Measurements on W5Si3 (I4/mcm) find a formation enthalpy of -195 kJ/mol (tetragonal, 298 K). We ran r2SCAN on W5Si3 in I4/mcm and found that its formation energy per atom is -0.2 eV per atom.
When orthorhombic SiS (silicon monosulfide) in Pnma, #62 is calculated with r2SCAN+rVV10, the formation energy per atom is -0.1 eV per atom.
Experimentally, V3O5 (P2/c) has a formation enthalpy of -1946 kJ/mol (298 K). We ran r2SCAN+U on monoclinic V3O5 (trivanadium pentoxide) in P2/c, #13 and found that its formation energy per atom is -2.5 eV per atom.
We ran r2SCAN on MnPt in P4/mmm and found that its formation energy per atom is -0.8 eV per atom.